(0001)-oriented FeCo4 surface (No. 166), 12.0 Å thick layer; PBEsol+DMFT; largest lasting moment of a d shell in the paramagnet 2.282 μB; largest instantaneous moment of a d shell 2.599 μB
Pd2NiTe6 (No. 162); PBEsol+DMFT; largest lasting moment of a d shell in the paramagnet 0.084 μB; largest instantaneous moment of a d shell 1.015 μB; mass enhancement of the quasiparticles 1.071
Zr4PdAu (No. 123), point defect Vac_Pd^0, cell size N_atoms = 24; PBEsol+DMFT; largest lasting moment of a d shell in the paramagnet 0.031 μB; largest instantaneous moment of a d shell 0.798 μB
TiTa3Co8 (No. 115); PBEsol+DMFT; largest lasting moment of a d shell in the paramagnet 0.284 μB; largest instantaneous moment of a d shell 1.620 μB
NiAuTe4 (P2/m); PBEsol+DMFT; largest lasting moment of a d shell in the paramagnet 0.162 μB; largest instantaneous moment of a d shell 1.032 μB; mass enhancement of the quasiparticles 1.167
Ta5TiC5Si (No. 8), point defect H_i^0, cell size N_atoms = 36; PBEsol+DMFT; largest lasting moment of a d shell in the paramagnet 0.046 μB; largest instantaneous moment of a d shell 1.521 μB
TiMo2VS8 (No. 156), point defect Se_S (site 2 of 8), 1 out of 24; PBEsol+DMFT; largest lasting moment of a d shell in the paramagnet 0.508 μB; largest instantaneous moment of a d shell 1.815 μB
Ir3Rh, thin film exposing the (111) face, t ≈ 9 Å, outermost Rh atoms replaced with Fe; PBEsol+DMFT; largest lasting moment of a d shell in the paramagnet 2.128 μB; largest instantaneous moment of a d shell 2.576 μB
NbMn (No. 221); PBEsol+DMFT; largest lasting moment of a d shell in the paramagnet 0.133 μB; largest instantaneous moment of a d shell 1.851 μB; mass enhancement of the quasiparticles 1.257
VSn3S6Se2 (Cm), neutral Sn vacancy (next to 4 S and 2 Se), 24-atom cell; PBEsol+DMFT; largest lasting moment of a d shell in the paramagnet 0.084 μB; largest instantaneous moment of a d shell 1.739 μB
(110)-oriented TiVRhGa surface (No. 216), 8.6 Å thick layer; PBEsol+DMFT; largest lasting moment of a d shell in the paramagnet 2.797 μB; largest instantaneous moment of a d shell 3.118 μB
NiBiF5 (No. 15), point defect Pb_Bi, 1 out of 4; PBEsol+DMFT (remark: not the ground state); largest lasting moment of a d shell in the paramagnet 1.916 μB; largest instantaneous moment of a d shell 1.940 μB
HgFeC4N4S4 (No. 82), point defect Se_S, 1 out of 8; PBEsol+DMFT; largest lasting moment of a d shell in the paramagnet 3.646 μB; largest instantaneous moment of a d shell 3.709 μB
perovskite Ti3AlC; PBEsol+DMFT; largest lasting moment of a d shell in the paramagnet 0.122 μB; largest instantaneous moment of a d shell 1.601 μB; mass enhancement of the quasiparticles 1.182
Mo2Sn3Te10 (No. 12); PBEsol+DMFT; largest lasting moment of a d shell in the paramagnet 0.422 μB; largest instantaneous moment of a d shell 1.876 μB; mass enhancement of the quasiparticles 1.201
(100)-oriented CrFe5Ni6 surface (No. 12), 6.1 Å thick layer; PBEsol+DMFT; largest lasting moment of a d shell in the paramagnet 2.403 μB; largest instantaneous moment of a d shell 2.678 μB
YMnPdSi2 (I-4m2), (100) surface, 4.0 Å film; PBEsol+DMFT; largest lasting moment of a d shell in the paramagnet 3.531 μB; largest instantaneous moment of a d shell 3.669 μB
CoNi5PdSb (No. 24); PBEsol+DMFT; largest lasting moment of a d shell in the paramagnet 1.596 μB; largest instantaneous moment of a d shell 1.867 μB
Fe3Sn2Ge (P6/mmm), In substituting for Ge, 1 in 6; PBEsol+DMFT (remark: not the ground state); largest lasting moment of a d shell in the paramagnet 1.838 μB; largest instantaneous moment of a d shell 2.315 μB
KTcCl3 (No. 9); PBEsol+DMFT; largest lasting moment of a d shell in the paramagnet 0.040 μB; largest instantaneous moment of a d shell 1.530 μB
VPt3 (No. 221); PBEsol+DMFT; largest lasting moment of a d shell in the paramagnet 1.359 μB; largest instantaneous moment of a d shell 2.219 μB
(110)-oriented TiFe2In surface (No. 123), 8.5 Å thick layer; PBEsol+DMFT; largest lasting moment of a d shell in the paramagnet 1.263 μB; largest instantaneous moment of a d shell 2.095 μB; mass enhancement of the quasiparticles 2.340
Zn13Fe2S6Se9 (No. 1), dopants far apart; PBEsol+DMFT; largest lasting moment of a d shell in the paramagnet 3.843 μB; largest instantaneous moment of a d shell 3.868 μB
baddeleyite-type titanium dioxide, point defect Sn_Ti, 1 out of 8; PBEsol+DMFT; largest lasting moment of a d shell in the paramagnet 0.043 μB; largest instantaneous moment of a d shell 1.165 μB